r2SCAN+rVV10 gives C₁₈H₃₂MnN₂O₈P₂ (P1̄, #2) (remark: without LO-TO splitting) a maximum zone-center phonon frequency (no LO-TO splitting) of 3525 cm⁻¹.

r2SCAN+SOC predicts that Al₂BiSe₄ (P4/nnc, #126) has an intrinsic Seebeck coefficient at 900 K with DOS scattering of -312 uV/K.

HSE06+SOC gives hole carriers in PdNa₂P₂O₇ (C2/c, #15) (remark: The holes are so heavy that they may hop rather than move in bands, which the calculation assumes) a (S²σ/τ)_max at T = 300 K of 12 ×10¹⁰ W/(m K² s), a (S²σ/τ)_max at T = 600 K of 15 ×10¹⁰ W/(m K² s) and a (S²σ/τ)_max at T = 900 K of 14 ×10¹⁰ W/(m K² s).

r2SCAN+rVV10 gives Cs2Ag2ZrTe4 (C222) a 1D u_rms(Cs) at 0 K of 0.051 Å, a 1D u_rms(Ag) at 0 K of 0.050 Å, a 1D u_rms(Zr) at 0 K of 0.039 Å and a 1D u_rms(Te) at 0 K of 0.043 Å.

DFT (r2SCAN) gives Ta₄Sr₃O₁₂ (Im3̄, #204) a ρ(300 K) of 14.0 μΩ cm.

r2SCAN and r2SCAN+rVV10 predicts that SbSe₂ (C2/m, #12) has a static dielectric constant κ of 96.4.

DFT (r2SCAN) gives Bi₂Ge₃O₉ (P6₃/m, #176) an a-axis thermal pressure coefficient at 300 K of 0.91 MPa/K, a temperature derivative of thermal pressure in the b direction at 300 K of 0.91 MPa/K and a temperature derivative of thermal pressure in the c direction at 300 K of 0.28 MPa/K.

PBEsol+SOC predicts that AuRh₂La₂ (Cmmm, #65) has an a-axis resistivity at 300 K of 46 μΩ cm, a b-axis resistivity at 300 K of 94 μΩ cm and a c-axis resistivity at 300 K of 64 μΩ cm.

DFT (r2SCAN) predicts that Sc₃As₂ (Pnma, #62) (remark: without LO-TO splitting) has a maximum zone-center phonon frequency (no LO-TO splitting) of 285 cm⁻¹.

DFT (r2SCAN) gives ZnNa₂Si₂O₆ (Fdd2, #43) an avg. on-site spring constant k of Na of 57 N/m, an avg. on-site spring constant k of Zn of 204 N/m, an avg. on-site spring constant k of Si of 745 N/m and an avg. on-site spring constant k of O of 322 N/m.

DFT (r2SCAN) gives Ba4Ir3NbO12 (R-3m) an energy above the hull (EAH) of 0.0 meV/atom, a cohesive energy of 5.75 eV atom⁻¹, a mass per unit volume of 8.48 g cm⁻³ and a formation energy with SOC of -2.260 eV atom⁻¹.

DFT (r2SCAN) gives ScSr₂SbO₆ (P2₁/c, #14) (T = 300 K) a size of cubic forces relative to harmonic forces in per cent for classical thermal motion of 14, a percent of heat-carrying phonon scattering due to four-phonon processes of 13 and a percentage of κ_lat carried by phonon coherences of 15.

DFT (r2SCAN) predicts that RhLa₂N₃ (Immm, #71) has a plasma frequency along the a axis of 1.4 eV, a ħω_p,b of 6.3 eV and a Drude plasma energy ħω_p in the c direction of 1.1 eV.

HSE06+SOC predicts that electrons in Cu2CdIn2Se5 (Cm) has a Seebeck coefficient at 300 K and a carrier concentration of 1e+18 cm⁻³ of -174 uV/K and a Seebeck coefficient at 300 K and a carrier concentration of 1e+19 cm⁻³ of -63 uV/K.

r2SCAN+U predicts that CrFeF₆ (R3̄, #148) (T = 300 K) has a size of cubic forces relative to harmonic forces in per cent for classical thermal motion of 18, a percent of heat-carrying phonon scattering due to four-phonon processes of 8 and a percentage of κ_lat carried by phonon coherences of 4.

DFT (r2SCAN) predicts that zinc-blende AlAs has a highest infrared-active longitudinal optical mode frequency of 399 cm⁻¹. In the lab, AlAs (F-43m) shows a zone-centre LO phonon of 50 meV (298 K).